Formula & Symmetry & Case & Theory & Remark & Result \\
\hline
D019 MoIr3 & - & - & hybrid DFT (HSE06) & doubtful: it includes the strain energy of another functional's geometry & ΔH_f -0.38 eV/atom \\
MgTiF6 & R-3 & - & revPBE0+SOC & - & calculated bandgap energy 7.66 eV \\
C3 Si4 Sn3 & #160 & (0001)-plane biaxial strain: +1% & DFT (r2SCAN) & doubtful: the k-mesh, or the interpolation on it, may be too coarse & lowest optical-branch frequency at the BZ center (negative for an imaginary mode) 43.44 cm-1 \\
Ni3In & Pm-3m & +2.4% uniaxial strain along [001] & MACE-MPA-0 (machine-learned potential) & - & strain energy 2.898 meV per atom; uniaxial stress (+ tensile, − compressive) 2.979 GPa \\